Calculated properties

Within OFR2, rocksalt AgBr (Fm-3m) is found to have a longitudinal speed of sound of 3.06 km/s, a transverse speed of sound of 1.22 km/s and a Debye temperature of 141 K. Measurements on AgBr (Fm-3m) find a longitudinal speed of sound of 3.06 km/s (low temperature, LA phonon velocity near zone centre) and a Debye temperature of 150 K.
rhombohedral Ca3LiO6Os (R-3c) was studied in r2SCAN+rVV10, where its longitudinal speed of sound equals 6.22 km/s, its transverse speed of sound equals 3.51 km/s and its Debye temperature equals 508 K.
CsCl-type BrCs was studied in r2SCAN+D3, where its longitudinal speed of sound equals 2.61 km/s, its transverse speed of sound equals 1.51 km/s and its Debye temperature equals 147 K. Measurements on BrCs (Pm-3m) find a longitudinal speed of sound of 2.491 km/s (CsCl type, single crystal, 286 K, Hill average of single-crystal constants, ultrasonic pulse), a transverse speed of sound of 1.393 km/s (CsCl structure, polycrystal, derived from elastic constants and density, VRH average) and a Debye temperature of 136 K (from elastic constants).
Within vdW-DF2, γ′-AlNi3 (Pm-3m) is found to have a longitudinal speed of sound of 5.88 km/s, a transverse speed of sound of 3.12 km/s and a Debye temperature of 445 K. Experimentally, it has a Debye temperature of 438 K (from elastic constants, Leibfried method).